When Pb substituting for In (next to 1 P and 3 Sb) in In3Ga3PSb5 (Cm) (1 in 9) is calculated with MS-B86bl (remark: doubtful: it includes the strain energy of another functional's geometry), the ΔE$_{sub}$ is 0.8 eV.
We ran LDA on a zinc-on-copper substitution (Zn$_{\mathrm{Cu}}$) in tetragonal KCuH$_{2}$ (I$\bar{4}$2d, tetragonal) (1 in 8) (remark: doubtful) and found that its ΔE$_{sub}$ is 1.6 eV.
We ran PET-OMat-S (machine-learned potential) on a molybdenum-on-tantalum substitution (Mo$_{\mathrm{Ta}}$) in tetragonal MgTa$_{2}$Pd$_{9}$ (P4/mmm, tetragonal) (1 in 8) and found that its ΔE$_{sub}$ is 2.0 eV.
We ran PBEsol on a cadmium-on-aluminum substitution (Cd$_{\mathrm{Al}}$) in C15 ScAl$_{2}$ (Fd$\bar{3}$m, cubic) (1 in 16) and found that its ΔE$_{sub}$ is 0.6 eV.
When Zr substituting for Ta (next to 3 Ge, 5 Si, 2 Ta and 2 Ti) in Ta2Ti6Si5Ge3 (Pm) (1 in 4) is calculated with r2SCAN+SOC (remark: doubtful: it includes the strain energy of another functional's geometry), the ΔE$_{sub}$ is -0.7 eV.
We ran PET-OMat-S (machine-learned potential) on an iridium-on-aluminum substitution (Ir$_{\mathrm{Al}}$) in chalcopyrite silver aluminum sulfide (I$\bar{4}$2d, tetragonal) (1 in 8) and found that its ΔE$_{sub}$ is 4.4 eV.
We ran PET-OMAD-S (machine-learned potential) on a zirconium-on-hafnium substitution (Zr$_{\mathrm{Hf}}$) in trigonal HfNb$_{5}$C$_{3}$N$_{3}$ (P3m1, trigonal) (1 in 4) and found that its ΔE$_{sub}$ is 0.1 eV.
When Ta substituting for Nb in NbPO5 (P4/nmm) (1 in 4) is calculated with r2SCAN, the ΔE$_{sub}$ is -0.5 eV.
We ran r2SCAN on a silicon-on-arsenic substitution (Si$_{\mathrm{As}}$) (next to 4 In) in trigonal In$_{3}$AlP$_{2}$As$_{2}$ (P3m1, trigonal) (1 in 8) and found that its ΔE$_{sub}$ is 1.6 eV.
We ran HSE06 on a bismuth-on-lead substitution (Bi$_{\mathrm{Pb}}$) in tetragonal Cs$_{2}$PbCrCl$_{6}$ (I4/m, tetragonal) (1 in 4) (remark: doubtful: it includes the strain energy of another functional's geometry) and found that its ΔE$_{sub}$ is 1.9 eV.
We ran r2SCAN on an iron-on-cobalt substitution (Fe$_{\mathrm{Co}}$) (next to 4 Al and 4 Co) in cubic Co$_{3}$Al (Fm$\bar{3}$m, cubic) (1 in 24) and found that its ΔE$_{sub}$ is 0.1 eV.
When Ge substituting for Ti in TiRh3 (Pm-3m) (1 in 8) is calculated with r2SCAN, the ΔE$_{sub}$ is 1.6 eV.